DFT results

PBEsol on rescaled r2SCAN geometries gives the W-N pair (W on Cu's site and interstitial N) in cubic Cu (Fm-3m) (108-site supercell, 4.10 Å apart, sharing 1 host neighbour, N beside 6 Cu) (remark: not checked against measurements) an E_bind (> 0 attractive, < 0 repulsive) of 0.049 eV.